Calculated properties

GGA-PBEsol predicts that AgAl7 (space group Fm-3m) (remark: without LO-TO splitting) has a highest-frequency Γ mode without LO–TO splitting of 330 1/cm. HSE gives Cs4Cd2SnSi (space group Amm2) (remark: without LO-TO splitting) a highest-frequency Γ mode without LO–TO splitting of 280 1/cm. PET-MAD-S 1.6+D3(BJ) (machine-learned potential) gives monoclinic SnAl₂ZnN₄ (space group Pm, monoclinic) (remark: without LO-TO splitting) a highest-frequency Γ mode without LO–TO splitting of 759 1/cm. GGA-PBEsol gives rhombohedral ordered In₀.₂₅Ga₀.₇₅N (space group R3m, rhombohedral) (remark: without LO-TO splitting) a highest-frequency Γ mode without LO–TO splitting of 709 1/cm. GGA-PBEsol gives In3BN4 (space group P-43m) (remark: without LO-TO splitting) a highest-frequency Γ mode without LO–TO splitting of 685 1/cm. N12 predicts that CdHgSeTe (space group Pm) (remark: without LO-TO splitting) has a highest-frequency Γ mode without LO–TO splitting of 165 1/cm. MACE-MPA-0 (machine-learned potential) predicts that rhombohedral Zr₂NaSbTe₂ (space group R-3m, rhombohedral) (remark: without LO-TO splitting) has a highest-frequency Γ mode without LO–TO splitting of 194 1/cm. GGA-PBEsol gives tetragonal AuRb₂Br (space group P4/mmm, tetragonal) (remark: without LO-TO splitting) a highest-frequency Γ mode without LO–TO splitting of 98 1/cm.